First-principles data

Crystal  Method  Remark  Longest Si-Cl bond length within the adsorbate [Å]
SiCl$_2$N(CH$_3$)$_2$ adsorbed on the (010) surface of ScSi with mixed Sc/Si termination (lattice parameters c < a < b)  rev-vdW-DF2  some starts fell apart, so it may be short-lived  2.51